Formula	Symmetry	System	Theory	Remark	Result
Ca2RhPt3Sn4	P-4m2, tetragonal	neutral missing Pt atom (4-fold site), supercell of 30 atoms	DFT-PBEsol	-	average DOS within approximately ±0.4 eV of the Fermi level 0.468 states/eV per atom
BaBF5 (100) surface	Pmn21, orthorhombic	thickness t = 9.9 Å	PBEsol+D3	-	conduction band minimum below the vacuum level 0.6 eV
IrO2	P42/mnm	(100) surface, 4.5 Å film	PET-OMat-S (machine-learned potential)	-	surface energy γ 1.8 J/m2
CsInVCl6	P312	(11-20) surface, 6.5 Å film	DFT (LDA)	not the ground state; doubtful: it includes the strain energy of another functional's geometry	surface energy γ 0.3 J/m2
NiSi2	Fm-3m	Mn substituting for Si, 1 in 16	DFT (r2SCAN)	-	substitution energy -0.5 eV
TiIn	-	(001) slab, thickness ≈ 10 Å, indexed as {10-10} in the underlying hexagonal cell, Au substituted for the outermost In	DFT-PBEsol	-	calculated band gap 0.0 eV
HgZnSe2	P-4m2, tetragonal	As on the Se site, site fraction 1/16	DFT (r2SCAN)	-	cell length a 4.146 Å; c 6.011 Å; average bond length at the dopant site (4 nearest neighbors) 2.473 Å; relative change in volume per atom -0.306 %
Ti7Al	Fm-3m, cubic	neutral missing Al atom, supercell of 32 atoms, under aluminum-rich conditions	DFT-PBEsol	-	formation enthalpy 3.4 eV
SrRuGe3	P63/mmc, hexagonal	-	r2SCAN+rVV10	-	formation energy per atom -0.5 eV/atom
La2Mn3RhP4	P-4m2, tetragonal	-	DFT (r2SCAN)	-	cell length a 3.927 Å; c 10.73 Å
LiScIrSb (110) surface	F-43m, cubic	thickness t = 4.5 Å	DFT-PBEsol	-	surface energy γ 1.3 J/m2
KNaRu2O6 (001) surface	C2/c, monoclinic	thickness t = 13.7 Å	hybrid DFT (HSE06)	not the ground state; doubtful	magnetic moment per atom 0.1 μ_B/atom
W3Rh5	Amm2, orthorhombic	neutral missing W atom (site 3 of 3), supercell of 32 atoms	DFT-PBEsol	-	average DOS within approximately ±0.4 eV of the Fermi level 0.793 states/eV per atom
Cd3Zn2S2Te3	Cm, monoclinic	neutral S-on-Te antisite (next to 4 Cd), supercell of 30 atoms	mBEEF	-	calculated largest E_g near the Fermi energy 0.741 eV; calculated HOMO-LUMO gap 0.741 eV
MoPt2Si3	Pmc21, orthorhombic	Pd on the Pt site (10-fold site), site fraction 1/8	DFT-PBEsol	-	average DOS within approximately ±0.4 eV of the Fermi level 0.215 states/eV per atom
TaRuSi	Pnma, orthorhombic	-	DFT-PBEsol	-	average DOS within approximately ±0.4 eV of the Fermi level 0.602 states/eV per atom
MnNi4Ge	-	(100) slab, around 11 Å in thickness, indices relative to the ordered structure's axes, outermost Ni exchanged for Au	DFT-PBEsol	-	magnetic moment per atom 0.6 μ_B/atom
SrGaSi	I41md, tetragonal	neutral missing Sr atom, supercell of 30 atoms	DFT (r2SCAN)	-	average outward displacement of the defect's nearest neighbors -0.244 Å; largest displacement of a host atom 0.630 Å
Ta2MoCo8Ni	P3m1, trigonal	neutral Ni-on-Co antisite (next to 7 Co, 1 Mo, 1 Ni and 3 Ta), pure-element reservoirs, 36-atom supercell	DFT (r2SCAN)	doubtful: it includes the strain energy of another functional's geometry	formation enthalpy -0.1 eV
Zr4ZnGa	P4/mcc	(101) surface, 4.1 Å film	DFT (r2SCAN)	-	average DOS within approximately ±0.2 eV of the Fermi level 1.237 states/eV per atom
BaCaAu2	P4/mmm	Hf substituting for Ba, 1 in 8	hybrid DFT (HSE06)	-	average DOS within approximately ±0.4 eV of the Fermi level 0.532 states/eV per atom
InGaAl3Sb5	P1, triclinic	-	DD-RSH-CAM	-	calculated largest E_g near the Fermi energy 1.159 eV; calculated HOMO-LUMO gap 1.159 eV
BaLaTe2	R-3m	(10-10) surface, 8.0 Å film	DFT-PBEsol	-	electron work function 3.0 eV
Ge2As2Te5	P-3m1, trigonal	Sb on the Ge site, with 12.5% antimony	hybrid DFT (HSE06)	-	calculated largest E_g near the Fermi energy 0.467 eV; calculated HOMO-LUMO gap 0.000 eV